Relaxed structures from a DFT study of the reaction CCTBA → CO* + C11H10Co2O5* (dissociative adsorption) on bare Mo(110)

They can include metastable forms and reference structures, such as a clean host or a free molecule. Learned potentials proposed many of the starting structures, and made any amorphous part.

A slab (C12Co2H10Mo64O6), relaxed in r2SCAN+rVV10 with the first 32 atoms held:
94
Lattice="10.8912 0 0 -3.6304 10.2683 0 0 0 30" pbc="T T F"
Mo 0.908 1.284 6
Mo 3.63 1.284 6
Mo 6.353 1.284 6
Mo 9.076 1.284 6
Mo 0 3.851 6
Mo 2.723 3.851 6
Mo 5.446 3.851 6
Mo 8.168 3.851 6
Mo -0.908 6.418 6
Mo 1.815 6.418 6
Mo 4.538 6.418 6
Mo 7.261 6.418 6
Mo -1.815 8.985 6
Mo 0.908 8.985 6
Mo 3.63 8.985 6
Mo 6.353 8.985 6
Mo 0 0 8.223
Mo 2.723 0 8.223
Mo 5.446 0 8.223
Mo 8.168 0 8.223
Mo -0.908 2.567 8.223
Mo 1.815 2.567 8.223
Mo 4.538 2.567 8.223
Mo 7.261 2.567 8.223
Mo -1.815 5.134 8.223
Mo 0.908 5.134 8.223
Mo 3.63 5.134 8.223
Mo 6.353 5.134 8.223
Mo -2.723 7.701 8.223
Mo 0 7.701 8.223
Mo 2.723 7.701 8.223
Mo 5.446 7.701 8.223
Mo 3.63 1.233 10.433
Mo 0.021 3.869 10.429
Mo 5.467 3.873 10.418
Mo 8.19 3.896 10.393
Mo -0.897 6.434 10.448
Mo 7.275 6.451 10.42
Mo -1.837 8.979 10.446
Mo 3.596 8.987 10.446
Mo 0.886 1.285 10.489
Mo 6.323 1.289 10.48
Mo 9.067 1.307 10.457
Mo 2.769 3.825 10.483
Mo 1.832 6.386 10.455
Mo 4.539 6.413 10.493
Mo 0.91 8.963 10.472
Mo 6.338 9.005 10.48
Mo -1.813 5.168 12.543
Mo 5.479 7.718 12.546
Mo 8.068 0.002 12.62
Mo 1.678 2.625 12.603
Mo 7.312 2.75 12.584
Mo 0.928 5.08 12.567
Mo 6.415 5.16 12.65
Mo -0.04 7.712 12.562
Mo 8.151 7.703 12.585
Mo -0.955 10.213 12.634
Mo -3.624 10.258 12.628
Mo 4.482 2.377 12.696
Mo 9.898 2.612 12.657
Mo 3.682 5.125 12.66
Mo 2.734 7.636 12.701
Mo 1.874 10.069 12.861
C 8.354 1.613 14.027
C 3.163 1.72 13.959
C 5.731 3.403 13.976
O 9.562 1.125 14.309
O 5.302 4.617 14.371
O 2.113 1.31 14.51
Co 6.532 1.681 14.569
C 2.489 8.785 14.62
O 2.977 7.643 14.795
Co 1.95 10.057 15.847
H 3.838 3.598 15.995
C 0.195 9.889 16.117
C 7.021 1.033 16.294
C 5.87 1.697 16.415
O -0.865 9.627 16.468
H 6.226 4.404 16.595
H 7.982 0.888 16.765
H 3.15 2.21 16.854
C 3.815 3.07 16.948
C 2.46 9.036 17.157
C 5.214 2.639 17.381
C 6.126 3.867 17.538
H 3.392 3.743 17.697
H 7.12 3.57 17.88
O 2.815 8.369 18.017
H 5.696 4.548 18.275
H 4.473 1.029 18.654
C 5.119 1.905 18.731
H 6.104 1.582 19.073
H 4.696 2.579 19.479

A slab (C12Co2H10Mo64O6), relaxed in r2SCAN+rVV10 with the first 32 atoms held:
94
Lattice="10.8912 0 0 -3.6304 10.2683 0 0 0 30" pbc="T T F"
Mo 0.908 1.284 6
Mo 3.63 1.284 6
Mo 6.353 1.284 6
Mo 9.076 1.284 6
Mo 0 3.851 6
Mo 2.723 3.851 6
Mo 5.446 3.851 6
Mo 8.168 3.851 6
Mo -0.908 6.418 6
Mo 1.815 6.418 6
Mo 4.538 6.418 6
Mo 7.261 6.418 6
Mo -1.815 8.985 6
Mo 0.908 8.985 6
Mo 3.63 8.985 6
Mo 6.353 8.985 6
Mo 0 0 8.223
Mo 2.723 0 8.223
Mo 5.446 0 8.223
Mo 8.168 0 8.223
Mo -0.908 2.567 8.223
Mo 1.815 2.567 8.223
Mo 4.538 2.567 8.223
Mo 7.261 2.567 8.223
Mo -1.815 5.134 8.223
Mo 0.908 5.134 8.223
Mo 3.63 5.134 8.223
Mo 6.353 5.134 8.223
Mo -2.723 7.701 8.223
Mo 0 7.701 8.223
Mo 2.723 7.701 8.223
Mo 5.446 7.701 8.223
Mo 3.609 1.247 10.404
Mo 5.489 3.886 10.408
Mo 8.174 3.866 10.448
Mo 7.282 6.44 10.429
Mo -1.829 8.953 10.42
Mo 0.891 8.973 10.437
Mo 0.909 1.273 10.461
Mo 6.349 1.29 10.503
Mo 9.049 1.297 10.483
Mo 0.011 3.843 10.47
Mo 2.709 3.867 10.458
Mo -0.889 6.405 10.464
Mo 1.826 6.405 10.469
Mo 4.548 6.425 10.468
Mo 3.595 8.994 10.46
Mo 6.348 8.992 10.45
Mo 4.434 2.625 12.47
Mo -2.717 7.691 12.549
Mo -0.91 2.575 12.558
Mo 0.989 5.085 12.61
Mo 6.403 5.121 12.6
Mo 9.053 5.127 12.582
Mo 0.014 7.739 12.574
Mo 2.738 7.707 12.587
Mo 5.446 7.759 12.576
Mo -0.901 10.211 12.587
Mo 4.65 10.215 12.64
Mo -3.608 10.254 12.567
Mo 1.752 2.562 12.708
Mo 3.636 5.207 12.708
Mo 5.443 0.041 12.802
Mo 7.237 2.583 12.846
C 3.739 1.338 13.984
C 5.587 3.619 14.017
C 6.811 0.847 14.124
O 2.472 1.188 14.346
O 5.166 4.844 14.35
O 8.038 0.957 14.53
Co 5.338 1.921 14.789
H 2.886 4.042 15.476
O 3.153 8.445 16.068
H 2.097 2.712 16.335
C 2.5 9.36 16.284
C 6.132 2.117 16.538
C 2.646 3.647 16.468
H 4.98 5.183 16.544
C 4.839 2.44 16.629
O -1.267 9.694 16.706
C -0.208 10.123 16.678
Co 5.101 0.472 16.767
H 7.125 2.414 16.839
H 1.993 4.366 16.968
C 3.914 3.429 17.293
C 4.662 4.756 17.493
H 4.003 5.473 17.988
H 5.542 4.609 18.122
C 5.394 0.298 18.483
H 2.962 1.955 18.597
C 3.512 2.893 18.677
H 2.871 3.628 19.167
H 4.388 2.734 19.308
O 5.626 0.172 19.596

A slab (C12Co2H10Mo64O6), relaxed in r2SCAN+rVV10 with the first 32 atoms held:
94
Lattice="10.8912 0 0 -3.6304 10.2683 0 0 0 30" pbc="T T F"
Mo 0.908 1.284 6
Mo 3.63 1.284 6
Mo 6.353 1.284 6
Mo 9.076 1.284 6
Mo 0 3.851 6
Mo 2.723 3.851 6
Mo 5.446 3.851 6
Mo 8.168 3.851 6
Mo -0.908 6.418 6
Mo 1.815 6.418 6
Mo 4.538 6.418 6
Mo 7.261 6.418 6
Mo -1.815 8.985 6
Mo 0.908 8.985 6
Mo 3.63 8.985 6
Mo 6.353 8.985 6
Mo 0 0 8.223
Mo 2.723 0 8.223
Mo 5.446 0 8.223
Mo 8.168 0 8.223
Mo -0.908 2.567 8.223
Mo 1.815 2.567 8.223
Mo 4.538 2.567 8.223
Mo 7.261 2.567 8.223
Mo -1.815 5.134 8.223
Mo 0.908 5.134 8.223
Mo 3.63 5.134 8.223
Mo 6.353 5.134 8.223
Mo -2.723 7.701 8.223
Mo 0 7.701 8.223
Mo 2.723 7.701 8.223
Mo 5.446 7.701 8.223
Mo 3.609 1.247 10.404
Mo 5.489 3.887 10.408
Mo 8.174 3.866 10.448
Mo 7.281 6.439 10.43
Mo -1.829 8.952 10.421
Mo 0.891 8.974 10.437
Mo 0.909 1.273 10.461
Mo 6.349 1.29 10.503
Mo 9.049 1.297 10.484
Mo 0.011 3.843 10.47
Mo 2.709 3.867 10.457
Mo -0.889 6.405 10.463
Mo 1.826 6.405 10.469
Mo 4.548 6.425 10.468
Mo 3.595 8.994 10.46
Mo 6.348 8.992 10.45
Mo 4.435 2.626 12.469
Mo -0.908 2.574 12.558
Mo 0.99 5.086 12.611
Mo 6.402 5.12 12.602
Mo 9.053 5.127 12.581
Mo -2.716 7.691 12.55
Mo 0.015 7.739 12.574
Mo 2.738 7.707 12.585
Mo 5.445 7.759 12.577
Mo -0.9 10.21 12.586
Mo 4.65 10.216 12.64
Mo -3.607 10.253 12.568
Mo 1.753 2.562 12.707
Mo 3.635 5.208 12.709
Mo 5.444 0.042 12.806
Mo 7.237 2.583 12.846
C 3.742 1.334 13.982
C 5.583 3.621 14.019
C 6.812 0.852 14.123
O 2.473 1.186 14.345
O 5.165 4.846 14.353
O 8.041 0.973 14.522
Co 5.337 1.922 14.788
H 2.872 4.028 15.459
O 3.249 8.493 16.112
H 2.077 2.696 16.309
C 2.56 9.386 16.309
C 2.623 3.631 16.447
C 6.12 2.128 16.541
C 4.822 2.434 16.627
H 4.948 5.176 16.551
O -1.213 9.589 16.62
C -0.173 10.062 16.631
Co 5.11 0.469 16.767
H 7.107 2.437 16.852
H 1.965 4.349 16.942
C 3.883 3.415 17.285
C 4.623 4.746 17.496
H 3.954 5.458 17.985
H 5.496 4.602 18.134
C 5.366 0.3 18.489
H 2.931 1.927 18.572
C 3.468 2.872 18.661
H 2.81 3.598 19.143
H 4.336 2.724 19.306
O 5.574 0.175 19.607

A slab (C12Co2H10Mo64O6), relaxed in r2SCAN+rVV10 with the first 32 atoms held:
94
Lattice="10.8912 0 0 -3.6304 10.2683 0 0 0 30" pbc="T T F"
Mo 0.908 1.284 6
Mo 3.63 1.284 6
Mo 6.353 1.284 6
Mo 9.076 1.284 6
Mo 0 3.851 6
Mo 2.723 3.851 6
Mo 5.446 3.851 6
Mo 8.168 3.851 6
Mo -0.908 6.418 6
Mo 1.815 6.418 6
Mo 4.538 6.418 6
Mo 7.261 6.418 6
Mo -1.815 8.985 6
Mo 0.908 8.985 6
Mo 3.63 8.985 6
Mo 6.353 8.985 6
Mo 0 0 8.223
Mo 2.723 0 8.223
Mo 5.446 0 8.223
Mo 8.168 0 8.223
Mo -0.908 2.567 8.223
Mo 1.815 2.567 8.223
Mo 4.538 2.567 8.223
Mo 7.261 2.567 8.223
Mo -1.815 5.134 8.223
Mo 0.908 5.134 8.223
Mo 3.63 5.134 8.223
Mo 6.353 5.134 8.223
Mo -2.723 7.701 8.223
Mo 0 7.701 8.223
Mo 2.723 7.701 8.223
Mo 5.446 7.701 8.223
Mo 6.373 1.327 10.408
Mo 5.464 3.862 10.435
Mo 8.185 3.88 10.424
Mo -0.93 6.393 10.422
Mo -1.823 8.968 10.442
Mo 0.872 8.952 10.407
Mo 0.929 1.258 10.469
Mo 3.628 1.283 10.504
Mo 9.077 1.293 10.466
Mo 0.012 3.841 10.45
Mo 2.757 3.839 10.464
Mo 1.807 6.412 10.465
Mo 4.526 6.429 10.472
Mo 7.246 6.429 10.466
Mo 3.651 8.969 10.46
Mo 6.339 8.991 10.472
Mo 9.071 5.135 12.547
Mo 1.891 10.207 12.457
Mo -0.907 2.572 12.573
Mo 7.28 2.611 12.591
Mo 0.904 5.118 12.571
Mo 3.627 5.129 12.579
Mo 6.347 5.104 12.573
Mo -2.7 7.717 12.58
Mo -0.034 7.672 12.584
Mo 5.362 7.757 12.616
Mo -3.621 10.266 12.574
Mo 8.213 0.012 12.72
Mo 1.729 2.625 12.655
Mo 2.72 7.649 12.719
Mo 4.561 2.57 12.792
Mo -0.894 10.241 12.794
C 6.071 1.346 13.96
C 0.753 9.219 13.971
C 3.057 1.821 14.194
O 7.351 1.342 14.35
O 1.176 8.01 14.35
Co 4.486 0.69 14.737
O 2.057 2.377 14.747
H 6.473 3.428 15.643
H 4.043 3.937 15.733
O -1.234 7.599 16.148
C 5.347 0.144 16.374
C -0.777 8.619 16.386
H 2.608 9.823 16.527
C 4.819 1.36 16.564
C 6.48 3.203 16.712
C 4.047 3.747 16.81
H 7.262 2.467 16.902
Co -0.149 10.221 16.874
C 1.965 0.887 17.09
H 3.045 3.427 17.099
C 5.103 2.705 17.173
H 6.725 4.124 17.247
O 0.988 1.422 17.335
H 4.272 4.687 17.318
C 0.18 9.795 18.538
C 5.129 2.516 18.7
H 5.857 1.757 18.992
H 4.147 2.222 19.075
H 5.406 3.46 19.173
O 0.414 9.488 19.614

A slab (C12Co2H10Mo64O6), relaxed in r2SCAN+rVV10 with the first 32 atoms held:
94
Lattice="10.8912 0 0 -3.6304 10.2683 0 0 0 30" pbc="T T F"
Mo 0.908 1.284 6
Mo 3.63 1.284 6
Mo 6.353 1.284 6
Mo 9.076 1.284 6
Mo 0 3.851 6
Mo 2.723 3.851 6
Mo 5.446 3.851 6
Mo 8.168 3.851 6
Mo -0.908 6.418 6
Mo 1.815 6.418 6
Mo 4.538 6.418 6
Mo 7.261 6.418 6
Mo -1.815 8.985 6
Mo 0.908 8.985 6
Mo 3.63 8.985 6
Mo 6.353 8.985 6
Mo 0 0 8.223
Mo 2.723 0 8.223
Mo 5.446 0 8.223
Mo 8.168 0 8.223
Mo -0.908 2.567 8.223
Mo 1.815 2.567 8.223
Mo 4.538 2.567 8.223
Mo 7.261 2.567 8.223
Mo -1.815 5.134 8.223
Mo 0.908 5.134 8.223
Mo 3.63 5.134 8.223
Mo 6.353 5.134 8.223
Mo -2.723 7.701 8.223
Mo 0 7.701 8.223
Mo 2.723 7.701 8.223
Mo 5.446 7.701 8.223
Mo 6.365 1.302 10.427
Mo 9.093 1.308 10.425
Mo 0.021 3.857 10.421
Mo 5.463 3.862 10.433
Mo 8.18 3.901 10.401
Mo -0.92 6.41 10.421
Mo 1.795 6.407 10.433
Mo 7.246 6.437 10.439
Mo 0.891 8.972 10.45
Mo 0.913 1.27 10.493
Mo 3.614 1.27 10.458
Mo 2.756 3.835 10.477
Mo 4.532 6.41 10.502
Mo -1.816 8.971 10.458
Mo 3.625 8.97 10.481
Mo 6.331 9.007 10.496
Mo 7.336 2.618 12.485
Mo -1.807 5.152 12.514
Mo 5.453 0.059 12.611
Mo 1.712 2.62 12.599
Mo 9.923 2.598 12.613
Mo 0.899 5.135 12.566
Mo 3.551 5.178 12.564
Mo -0.01 7.707 12.601
Mo 8.14 7.688 12.574
Mo -3.586 10.236 12.592
Mo 5.542 7.564 12.676
Mo 6.344 5.053 12.764
Mo 2.667 7.691 12.754
Mo 4.436 10.125 12.776
Mo -0.959 10.23 12.806
Mo 4.575 2.516 12.869
C 8.44 1.657 14
C 1.148 8.952 14.009
C 3.165 1.873 14.05
O 9.581 0.979 14.184
C 5.995 3.275 14.264
C 4.375 8.553 14.301
O -0.134 8.89 14.4
O 2.109 1.409 14.56
Co 6.657 1.512 14.579
O 6.248 4.404 14.796
O 5.258 7.815 14.803
Co 2.798 9.277 14.93
C 7.224 0.434 16.082
C 2.533 8.132 16.224
C 6.032 0.972 16.265
H 3.991 2.844 16.278
H 3.349 0.342 16.362
H 8.169 0.328 16.596
O 2.373 7.349 17.044
C 4.531 2.711 17.215
H 5.35 3.432 17.237
C 3.878 0.291 17.31
C 5.053 1.278 17.356
H 0.582 9.533 17.462
H 3.852 2.93 18.042
H 3.179 0.545 18.111
C 5.795 1.123 18.694
H 6.167 0.104 18.816
H 6.641 1.811 18.754
H 5.114 1.343 19.518

A slab (C12Co2H10Mo64O6), relaxed in r2SCAN+rVV10 with the first 32 atoms held:
94
Lattice="10.8912 0 0 -3.6304 10.2683 0 0 0 30" pbc="T T F"
Mo 0.908 1.284 6
Mo 3.63 1.284 6
Mo 6.353 1.284 6
Mo 9.076 1.284 6
Mo 0 3.851 6
Mo 2.723 3.851 6
Mo 5.446 3.851 6
Mo 8.168 3.851 6
Mo -0.908 6.418 6
Mo 1.815 6.418 6
Mo 4.538 6.418 6
Mo 7.261 6.418 6
Mo -1.815 8.985 6
Mo 0.908 8.985 6
Mo 3.63 8.985 6
Mo 6.353 8.985 6
Mo 0 0 8.223
Mo 2.723 0 8.223
Mo 5.446 0 8.223
Mo 8.168 0 8.223
Mo -0.908 2.567 8.223
Mo 1.815 2.567 8.223
Mo 4.538 2.567 8.223
Mo 7.261 2.567 8.223
Mo -1.815 5.134 8.223
Mo 0.908 5.134 8.223
Mo 3.63 5.134 8.223
Mo 6.353 5.134 8.223
Mo -2.723 7.701 8.223
Mo 0 7.701 8.223
Mo 2.723 7.701 8.223
Mo 5.446 7.701 8.223
Mo 6.366 1.302 10.426
Mo 9.092 1.307 10.424
Mo 0.019 3.859 10.418
Mo 5.462 3.861 10.436
Mo 8.179 3.902 10.402
Mo -0.92 6.411 10.422
Mo 1.793 6.408 10.434
Mo 7.247 6.436 10.44
Mo 0.912 1.271 10.49
Mo 3.615 1.271 10.459
Mo 2.755 3.836 10.476
Mo 4.531 6.408 10.505
Mo -1.814 8.971 10.457
Mo 0.892 8.971 10.451
Mo 3.627 8.967 10.481
Mo 6.333 9.006 10.494
Mo 7.336 2.618 12.483
Mo -1.808 5.156 12.515
Mo 5.454 0.056 12.607
Mo 1.708 2.625 12.592
Mo 9.924 2.603 12.608
Mo 0.9 5.137 12.566
Mo 3.552 5.176 12.563
Mo -0.012 7.713 12.606
Mo 8.141 7.687 12.576
Mo -3.588 10.233 12.586
Mo 5.545 7.559 12.677
Mo 6.341 5.044 12.775
Mo 2.667 7.694 12.764
Mo 4.439 10.12 12.773
Mo -0.96 10.229 12.802
Mo 4.575 2.507 12.873
C 8.453 1.657 13.994
C 3.152 1.873 14.041
C 1.14 8.972 14.017
O 9.596 0.976 14.169
C 5.999 3.246 14.287
C 4.373 8.537 14.285
O -0.139 8.902 14.409
O 2.085 1.403 14.524
Co 6.681 1.486 14.569
O 6.238 4.383 14.809
O 5.258 7.807 14.8
Co 2.799 9.28 14.94
C 7.352 0.404 16.023
C 2.514 8.059 16.163
C 6.128 0.83 16.27
H 3.767 2.33 16.44
H 8.335 0.32 16.462
H 3.367 0.61 16.59
O 2.343 7.195 16.894
C 3.829 1.46 17.094
H 5.934 3.237 17.358
C 5.276 1.156 17.456
H 3.258 1.672 18.001
C 5.928 2.412 18.072
H 1.173 9.392 18.078
H 6.955 2.211 18.381
C 5.326 0 18.462
H 2.724 9.988 18.696
H 5.351 2.713 18.949
H 4.831 0.306 19.386

A slab (C12Co2H10Mo64O6), relaxed in r2SCAN+rVV10 with the first 32 atoms held:
94
Lattice="10.8912 0 0 -3.6304 10.2683 0 0 0 30" pbc="T T F"
Mo 0.908 1.284 6
Mo 3.63 1.284 6
Mo 6.353 1.284 6
Mo 9.076 1.284 6
Mo 0 3.851 6
Mo 2.723 3.851 6
Mo 5.446 3.851 6
Mo 8.168 3.851 6
Mo -0.908 6.418 6
Mo 1.815 6.418 6
Mo 4.538 6.418 6
Mo 7.261 6.418 6
Mo -1.815 8.985 6
Mo 0.908 8.985 6
Mo 3.63 8.985 6
Mo 6.353 8.985 6
Mo 0 0 8.223
Mo 2.723 0 8.223
Mo 5.446 0 8.223
Mo 8.168 0 8.223
Mo -0.908 2.567 8.223
Mo 1.815 2.567 8.223
Mo 4.538 2.567 8.223
Mo 7.261 2.567 8.223
Mo -1.815 5.134 8.223
Mo 0.908 5.134 8.223
Mo 3.63 5.134 8.223
Mo 6.353 5.134 8.223
Mo -2.723 7.701 8.223
Mo 0 7.701 8.223
Mo 2.723 7.701 8.223
Mo 5.446 7.701 8.223
Mo 6.37 1.296 10.431
Mo 9.068 1.296 10.436
Mo 0.02 3.854 10.418
Mo 5.465 3.877 10.442
Mo 8.203 3.881 10.406
Mo -0.907 6.4 10.421
Mo 1.795 6.398 10.446
Mo 7.263 6.434 10.433
Mo -1.803 8.972 10.437
Mo 0.898 8.967 10.446
Mo 0.899 1.284 10.483
Mo 3.624 1.273 10.472
Mo 2.755 3.837 10.497
Mo 4.518 6.411 10.496
Mo 3.618 8.962 10.475
Mo 6.324 8.991 10.488
Mo 7.287 2.653 12.513
Mo -1.791 5.137 12.518
Mo 8.174 7.651 12.536
Mo -3.569 10.223 12.511
Mo 5.453 0.03 12.601
Mo 1.648 2.607 12.608
Mo 0.936 5.148 12.592
Mo 3.576 5.163 12.629
Mo 0.029 7.686 12.587
Mo 5.554 7.665 12.647
Mo 9.915 2.58 12.715
Mo 6.354 5.108 12.664
Mo 8.154 0.002 12.826
Mo 4.463 2.443 12.814
Mo 2.772 7.709 12.808
Mo -0.97 10.214 12.765
C 3.116 1.749 14.027
C 1.021 9.059 14.042
C 8.471 1.614 14.149
C 6.057 3.262 14.125
C 4.099 8.5 14.224
O 5.123 4.218 14.262
O -0.246 8.872 14.383
O 2.04 1.351 14.541
O 5.334 8.74 14.509
Co 6.617 1.506 14.572
O 9.441 2.163 14.768
Co 2.6 9.376 15.041
C 7.238 0.43 16.081
C 2.271 8.144 16.23
C 6.001 0.854 16.283
H 3.679 2.421 16.406
H 8.212 0.379 16.547
H 3.239 0.725 16.674
O 2.063 7.288 16.962
C 3.733 1.592 17.113
H 5.871 3.331 17.247
C 5.179 1.276 17.464
H 3.185 1.879 18.014
C 5.866 2.545 18.004
H 1.057 9.552 18.196
H 6.897 2.342 18.298
C 5.222 0.174 18.531
H 2.618 10.163 18.772
H 5.317 2.905 18.877
H 4.737 0.533 19.442

A slab (C12Co2H10Mo64O6), relaxed in r2SCAN+rVV10 with the first 32 atoms held:
94
Lattice="10.8912 0 0 -3.6304 10.2683 0 0 0 30" pbc="T T F"
Mo 0.908 1.284 6
Mo 3.63 1.284 6
Mo 6.353 1.284 6
Mo 9.076 1.284 6
Mo 0 3.851 6
Mo 2.723 3.851 6
Mo 5.446 3.851 6
Mo 8.168 3.851 6
Mo -0.908 6.418 6
Mo 1.815 6.418 6
Mo 4.538 6.418 6
Mo 7.261 6.418 6
Mo -1.815 8.985 6
Mo 0.908 8.985 6
Mo 3.63 8.985 6
Mo 6.353 8.985 6
Mo 0 0 8.223
Mo 2.723 0 8.223
Mo 5.446 0 8.223
Mo 8.168 0 8.223
Mo -0.908 2.567 8.223
Mo 1.815 2.567 8.223
Mo 4.538 2.567 8.223
Mo 7.261 2.567 8.223
Mo -1.815 5.134 8.223
Mo 0.908 5.134 8.223
Mo 3.63 5.134 8.223
Mo 6.353 5.134 8.223
Mo -2.723 7.701 8.223
Mo 0 7.701 8.223
Mo 2.723 7.701 8.223
Mo 5.446 7.701 8.223
Mo 9.062 1.27 10.443
Mo 0.016 3.829 10.362
Mo 1.825 6.428 10.431
Mo 4.554 6.443 10.423
Mo 3.634 8.985 10.393
Mo 6.338 8.974 10.424
Mo 0.904 1.266 10.455
Mo 3.604 1.313 10.481
Mo 6.333 1.303 10.501
Mo 2.721 3.842 10.455
Mo 5.448 3.879 10.476
Mo 8.165 3.85 10.465
Mo -0.909 6.42 10.451
Mo 7.281 6.414 10.482
Mo -1.821 8.975 10.474
Mo 0.911 8.973 10.473
Mo -0.89 2.639 12.536
Mo 0.834 5.075 12.499
Mo 5.407 7.76 12.546
Mo 6.364 5.105 12.619
Mo 9.052 5.145 12.622
Mo -2.689 7.677 12.578
Mo 2.764 7.674 12.603
Mo -0.851 10.186 12.596
Mo 1.826 10.248 12.559
Mo 4.553 10.231 12.616
Mo 7.236 2.545 12.724
Mo 3.712 5.203 12.691
Mo 0.035 7.695 12.729
Mo 7.236 10.243 12.697
Mo 1.751 2.55 12.828
Mo 4.502 2.56 12.764
C 1.902 6.092 13.922
C 9.312 1.415 14.012
C 5.138 1.523 14.344
C -2.372 10.195 14.285
O 8.063 1.191 14.396
Co 2.39 4.278 14.44
O 1.555 7.309 14.375
C 4.552 4.658 14.495
Co 0.162 1.525 14.749
O -1.301 9.843 14.793
C 1.934 2.482 15.14
H -0.461 5.794 15.214
O 5.396 0.881 15.292
C 0.854 3.316 15.352
H 9.259 4.465 15.443
O 5.037 4.59 15.567
H 2.61 1.958 15.81
C -0.855 5.069 15.93
C 10.541 0.729 16.232
H 1.858 5.663 16.349
C 0.254 4.163 16.471
H -1.327 5.625 16.743
O 10.179 0.065 17.09
C 1.385 5.009 17.088
H 9.643 2.789 17.261
H 2.148 4.367 17.532
C -0.345 3.302 17.59
H 0.982 5.655 17.871
H 0.373 2.568 17.959
H -0.615 3.955 18.422

A slab (C12Co2H10Mo64O6, net moment 1.3 μB), relaxed in r2SCAN+rVV10 with the first 32 atoms held:
94
Lattice="10.8912 0 0 -3.6304 10.2683 0 0 0 30" pbc="T T F"
Mo 0.908 1.284 6
Mo 3.63 1.284 6
Mo 6.353 1.284 6
Mo 9.076 1.284 6
Mo 0 3.851 6
Mo 2.723 3.851 6
Mo 5.446 3.851 6
Mo 8.168 3.851 6
Mo -0.908 6.418 6
Mo 1.815 6.418 6
Mo 4.538 6.418 6
Mo 7.261 6.418 6
Mo -1.815 8.985 6
Mo 0.908 8.985 6
Mo 3.63 8.985 6
Mo 6.353 8.985 6
Mo 0 0 8.223
Mo 2.723 0 8.223
Mo 5.446 0 8.223
Mo 8.168 0 8.223
Mo -0.908 2.567 8.223
Mo 1.815 2.567 8.223
Mo 4.538 2.567 8.223
Mo 7.261 2.567 8.223
Mo -1.815 5.134 8.223
Mo 0.908 5.134 8.223
Mo 3.63 5.134 8.223
Mo 6.353 5.134 8.223
Mo -2.723 7.701 8.223
Mo 0 7.701 8.223
Mo 2.723 7.701 8.223
Mo 5.446 7.701 8.223
Mo 9.064 1.271 10.443
Mo 0.018 3.828 10.365
Mo -0.909 6.421 10.448
Mo 1.827 6.429 10.434
Mo 4.551 6.439 10.432
Mo 3.632 8.982 10.392
Mo 6.335 8.97 10.424
Mo 0.906 1.268 10.459
Mo 3.599 1.313 10.474
Mo 6.337 1.3 10.496
Mo 2.723 3.845 10.453
Mo 8.171 3.848 10.462
Mo 5.448 3.883 10.475
Mo 7.284 6.414 10.483
Mo -1.823 8.975 10.475
Mo 0.908 8.976 10.474
Mo -0.882 2.638 12.543
Mo 0.837 5.092 12.493
Mo 6.394 5.106 12.606
Mo 9.058 5.146 12.619
Mo -2.686 7.679 12.581
Mo 2.757 7.683 12.601
Mo 5.399 7.755 12.552
Mo -0.856 10.201 12.598
Mo 4.544 10.221 12.609
Mo 1.823 10.253 12.555
Mo 7.243 2.544 12.72
Mo 4.517 2.559 12.731
Mo 0.029 7.71 12.727
Mo 7.225 10.231 12.696
Mo 3.708 5.194 12.754
Mo 1.757 2.55 12.859
C 1.858 6.141 13.935
C 9.301 1.391 13.996
C 5.123 1.563 14.348
C -2.388 10.135 14.278
O 8.048 1.185 14.384
O 1.53 7.364 14.381
Co 2.265 4.345 14.51
C 4.685 4.774 14.479
Co 0.138 1.476 14.758
O -1.313 9.803 14.793
C 1.899 2.469 15.133
O 5.368 0.968 15.33
H -0.504 5.737 15.254
C 0.761 3.222 15.375
H 9.203 4.424 15.496
O 5.216 4.698 15.525
H 2.606 1.998 15.814
C -0.898 5.017 15.975
C 10.492 0.672 16.224
H 1.861 5.54 16.329
C 0.204 4.092 16.499
H -1.353 5.577 16.796
O 10.111 0.011 17.078
C 1.37 4.91 17.086
H 9.591 2.737 17.311
H 2.116 4.255 17.541
C -0.39 3.242 17.63
H 1.004 5.599 17.851
H 0.324 2.501 17.994
H -0.646 3.902 18.461
